Computed values

| Crystal | System | Theory | Remark | Result |
|---|---|---|---|---|
| germanium at a Σ = 17 (410)[001] symmetrical tilt boundary in an fcc copper bicrystal | substituted for Cu where the boundary is most open, one solute atom per 0.79 nm² of grain boundary | r2SCAN | this method missed its lab check | segregation energy from a substitutional site in bulk Cu (negative if bound) -0.15 eV |
| Nb at the Cu(111)/TaN(0001) coincidence interface with Ta-terminated WC-type TaN | substitutional on Cu (1.1 Å from the interface plane, one solute per 0.66 nm²), 4:3 commensurate cells, misorientation 30°, TaN strains -0.6% and -0.6% | r2SCAN | not checked against measurements; an idealized interface, with no sites tried inside the TaN | segregation energy from a substitutional site in bulk Cu (negative if bound) -0.24 eV |
| Bi at the coincidence-site interface formed by Cu(111) and wurtzite-type AlN(000-1) with N termination | interfacial solute density of one atom per 0.72 nm², 13:9 surface cells in coincidence at 13.9°, AlN side strained by -2.2% and -2.2% | r2SCAN | not checked against measurements; an idealized interface, with no sites tried inside the AlN; the cell's two interfaces act on each other across the thin layer; may depend strongly on the coverage | segregation energy from a substitutional site in bulk Cu (negative if bound) (most stable site) -1.77 eV |
| Fe dopant at the coincident-lattice interphase boundary between Cu(111) and body-centred cubic Ta(110) | in place of the most compressed Cu, solute density 1 per 0.78 nm², commensurate at 14:10 surface cells, rotated through 10.2°, Ta lattice strained by 3.1% and -2.7% | r2SCAN | not checked against measurements; an idealized interface, with no sites tried inside the Ta | segregation energy from a substitutional site in bulk Cu (negative if bound) -0.04 eV |
| Mg at the coincidence interface of Cu(111) with two sheets of 2H-MoS2 | one solute atom per 1.04 nm², matched at 19:12 surface cells, rotated by 6.6°, MoS2 strained by -0.2% and -0.2% | RPBE+D4 | not checked against measurements; an idealized interface, with no sites tried inside the MoS2 | segregation energy from a substitutional site in bulk Cu (negative if bound) (most stable site) -0.51 eV |
| interfacial F at coincident Cu(001)/TiN(001) | interfacial solute density of one atom per 0.83 nm², 13:9 surface cells in coincidence at 33.7°, TiN side strained by 1.5% and 1.5% | RPBE | not checked against measurements; an idealized interface, with no sites tried inside the TiN | segregation energy from a substitutional site in bulk Cu (negative if bound) (most stable site) -1.97 eV |